Simulation summary

TiO (P-62m)
functional: r2SCAN
remark: doubtful
density of electronic states g(E) within roughly 0.2 eV on either side of the Fermi level: 0.101 states/eV per atom

LiTlGe (P63mc), (10-10) surface, 11.7 Å film
functional: PBE
density of electronic states g(E) within roughly 0.2 eV on either side of the Fermi level: 0.228 states/eV per atom

ReNbSi (P-62m), (10-10)-oriented surface, 11.9-Å-thick slab
functional: AM05
density of electronic states g(E) within roughly 0.2 eV on either side of the Fermi level: 0.524 states/eV per atom

TiSi, (110)-oriented slab, ~7 Å thick, outermost Si replaced by B
functional: PBE
density of electronic states g(E) within roughly 0.2 eV on either side of the Fermi level: 0.785 states/eV per atom

Al12Mo (Im-3), (001)-oriented surface, 7.5-Å-thick slab
functional: PBEsol
remark: doubtful
density of electronic states g(E) within roughly 0.2 eV on either side of the Fermi level: 0.391 states/eV per atom

gamma''-FeN
functional: r2SCAN
density of electronic states g(E) within roughly 0.2 eV on either side of the Fermi level: 0.546 states/eV per atom
average Fermi velocity: 4.082 10⁵ m/s

Zr3CN2 (I4/mmm), (001) surface, 7.0 Å film
functional: PBE
density of electronic states g(E) within roughly 0.2 eV on either side of the Fermi level: 0.256 states/eV per atom

Ni4Pd (C2/m), (001)-oriented surface, 10.6-Å-thick slab
functional: LDA
density of electronic states g(E) within roughly 0.2 eV on either side of the Fermi level: 1.877 states/eV per atom
spin polarization near the Fermi level: -80.80 %
maximum site-projected spin moment: 0.768 μB

Cd (Fm-3m), (001)-oriented surface, 6.8-Å-thick slab
functional: PBE+D3(BJ)+SOC
remark: doubtful
density of electronic states g(E) within roughly 0.2 eV on either side of the Fermi level: 0.404 states/eV per atom

NbNiSi (P42/mmc), (101) surface, 13.2 Å film
functional: LDA
density of electronic states g(E) within roughly 0.2 eV on either side of the Fermi level: 0.933 states/eV per atom

Pt2GeSi (Pmn21)
functional: PBE
density of electronic states g(E) within roughly 0.2 eV on either side of the Fermi level: 0.246 states/eV per atom

SnNbS4 (P2/m)
functional: PBE+D3(BJ)
density of electronic states g(E) within roughly 0.2 eV on either side of the Fermi level: 0.446 states/eV per atom
polycrystalline shear modulus in the Voigt-Reuss-Hill approximation: 26.30 GPa
Hill-averaged Young's modulus: 64.36 GPa

Ni2Fe3, (110)-oriented slab, film thickness ~8 Å, {321}-oriented with respect to the parent cubic axes, Mn in place of the outermost Fe
functional: PBE
density of electronic states g(E) within roughly 0.2 eV on either side of the Fermi level: 1.060 states/eV per atom
spin polarization near the Fermi level: -55.34 %
maximum site-projected spin moment: 3.532 μB

B32 ZnLi, (111)-oriented surface, 7.0-Å-thick slab
functional: r2SCAN
remark: doubtful
density of electronic states g(E) within roughly 0.2 eV on either side of the Fermi level: 0.318 states/eV per atom

AlNb2N3 (C2/m), (100)-oriented surface, 14.0-Å-thick slab
functional: PBEsol
density of electronic states g(E) within roughly 0.2 eV on either side of the Fermi level: 0.349 states/eV per atom

β-Sn (I41/amd)
functional: PW91
density of electronic states g(E) within roughly 0.2 eV on either side of the Fermi level: 0.504 states/eV per atom
average Fermi velocity: 12.34 10⁵ m/s

PtIr (Pmmn), (010)-oriented surface, 5.8-Å-thick slab
functional: r2SCAN
density of electronic states g(E) within roughly 0.2 eV on either side of the Fermi level: 1.396 states/eV per atom

Si2GeSn (P3m1)
functional: RPBE
remark: doubtful
density of electronic states g(E) within roughly 0.2 eV on either side of the Fermi level: 0.039 states/eV per atom

1T-FeCl2 (P-3m1)
functional: LDA
density of electronic states g(E) within roughly 0.2 eV on either side of the Fermi level: 0.828 states/eV per atom
average Fermi velocity: 1.381 10⁵ m/s
spin polarization near the Fermi level: -100 %
maximum site-projected spin moment: 3.387 μB
observed: FeCl2 (CdCl2 type, R-3m): ordered moment 4.5 μB (for Fe, extrapolated to 0 K)

L21 SnFe2Ti, (110)-oriented surface, 8.4-Å-thick slab
functional: r2SCAN
remark: doubtful
density of electronic states g(E) within roughly 0.2 eV on either side of the Fermi level: 0.858 states/eV per atom

BaZn2Sn2, (100) film, about 7 Å thick, with Cs for the outermost Ba
functional: PBEsol
density of electronic states g(E) within roughly 0.2 eV on either side of the Fermi level: 0.478 states/eV per atom

Ga3Ni2 (P-3m1), (0001)-oriented surface, 9.9-Å-thick slab
functional: PBE
density of electronic states g(E) within roughly 0.2 eV on either side of the Fermi level: 0.368 states/eV per atom

SnZrS2Se2 (P2/m), 2D sheet, 1 ML
functional: LDA
remark: doubtful
density of electronic states g(E) within roughly 0.2 eV on either side of the Fermi level: 0.171 states/eV per atom

Mo2N (R-3m)
functional: LDA
density of electronic states g(E) within roughly 0.2 eV on either side of the Fermi level: 0.557 states/eV per atom
average Fermi velocity: 4.208 10⁵ m/s

AuRuGe2 (Pmn21)
functional: PW91
density of electronic states g(E) within roughly 0.2 eV on either side of the Fermi level: 0.329 states/eV per atom

Ni2Fe (Pmmm), (110)-oriented surface, 6.0-Å-thick slab
functional: PBEsol
density of electronic states g(E) within roughly 0.2 eV on either side of the Fermi level: 1.094 states/eV per atom
spin polarization near the Fermi level: -63.17 %
maximum site-projected spin moment: 2.831 μB

NiFe2 (Cmme)
functional: LDA
density of electronic states g(E) within roughly 0.2 eV on either side of the Fermi level: 1.156 states/eV per atom
spin polarization near the Fermi level: 3.82 %
maximum site-projected spin moment: 2.237 μB

PbMg (Pmma), (100)-oriented surface, 8.0-Å-thick slab
functional: PBEsol
remark: doubtful: the k-mesh, or the interpolation on it, may be too coarse
density of electronic states g(E) within roughly 0.2 eV on either side of the Fermi level: 0.637 states/eV per atom

CuSnO2 (P4mm)
functional: vdW-DF-cx
density of electronic states g(E) within roughly 0.2 eV on either side of the Fermi level: 0.464 states/eV per atom
average Fermi velocity: 3.317 10⁵ m/s

Bi2GaIn (P-4m2), (001)-oriented surface, 14.3-Å-thick slab
functional: vdW-DF-cx
remark: doubtful
density of electronic states g(E) within roughly 0.2 eV on either side of the Fermi level: 0.288 states/eV per atom

NiPdGe2 (P21/m), (010)-oriented surface, 7.0-Å-thick slab
functional: PBEsol
density of electronic states g(E) within roughly 0.2 eV on either side of the Fermi level: 0.476 states/eV per atom

MnP-type PtSi, (001)-oriented surface, 12.0-Å-thick slab
functional: WC
density of electronic states g(E) within roughly 0.2 eV on either side of the Fermi level: 0.300 states/eV per atom